Calculated properties

formula & symmetry & functional & remark & heat of formation [eV atom⁻¹] \\
\hline
Mo7Ti & Cmmm & SevenNet-l3i5 (machine-learned potential) & - & -0.04 \\
CrPd & P4/mmm & DFT-PBEsol & - & 0.10 \\
Zn2SbPO6 & Cmcm & DFT-r2SCAN & - & -1.95 \\
Sn2S & P63/mmc & DFT-HSE06 & - & -0.03 \\
Al3Cu3Pd4Ni2 & P3m1 & revTPSS & doubtful: it includes the strain energy of another functional's geometry & -0.42 \\
BiCu2Mg2Sb & P-4m2 & BEEF-vdW & - & -0.16 \\
TiCaK2Se4 & P2/m & DFT-HSE06 & - & -1.50 \\
CuTaSi & P63/mmc & DFT-HSE06 & - & -0.24 \\
PtGe4 & P3121 & DFT-r2SCAN & - & -0.05 \\
TaSnTiSe6 & P3m1 & BEEF-vdW & - & -0.68 \\
Pt2Ti4Si3Ge & Amm2 & LAK & doubtful: it includes the strain energy of another functional's geometry & -0.81 \\
SnWS4 & Cm & r2SCAN+rVV10 & - & -0.44 \\
Co3Ti3Si2Ge & P-6 & MACE-MPA-0 (machine-learned potential) & - & -0.73 \\
HgCd7SeTe7 & R3m & DFT-HSE06 & doubtful: it includes the strain energy of another functional's geometry & -0.56 \\
Zr2Co2Li & Immm & DFT-r2SCAN & - & -0.06 \\
Ba2InSnAs & P21/m & MACE-MPA-0 (machine-learned potential) & - & -0.77 \\
MgNiGaO4 & Imma & DFT-r2SCAN & - & -2.04 \\
AlZn3ScO6 & R3m & DFT-PBEsol & - & -2.32 \\
MnInI3 & C2/m & optB88-vdW & doubtful: it includes the strain energy of another functional's geometry & -0.83 \\
Au2Ca4O & P21/m & DFT-r2SCAN & - & -1.33 \\
CrMgSi4O10 & P4/ncc & DFT-HSE06 & - & -2.77 \\
Co2Mo3Nb4 & P-3m1 & DFT-HSE06 & doubtful: it includes the strain energy of another functional's geometry & -0.05 \\
ZnKCl3 & Pm-3m & SCAN+rVV10 & - & -1.71 \\
SbSeCl & P63mc & DFT (LDA) & - & -0.59 \\
In4NP2As & I-42m & optPBE-vdW & doubtful: it includes the strain energy of another functional's geometry & -0.07 \\
BAl3P2As2 & Cmm2 & DFT-r2SCAN & - & -0.43 \\
Ti6CO2 & P-31m & r2SCAN+rVV10 & - & -1.60 \\
Sn8PtNi7 & P-3m1 & revTPSS & doubtful: it includes the strain energy of another functional's geometry & -0.34 \\
CdAl2GeO6 & P-3m1 & DFT (LDA) & doubtful: it includes the strain energy of another functional's geometry & -2.31 \\
HfNi2BaO6 & R-3c & PBE+U & - & -2.30 \\
Sr4Bi2Se & I4/mmm & TM & doubtful: it includes the strain energy of another functional's geometry & -1.12 \\
Ni2Ti & Immm & SevenNet-l3i5 (machine-learned potential) & doubtful: it relaxed to a cell whose proportions differ from the given one's by over 8% & -0.46 \\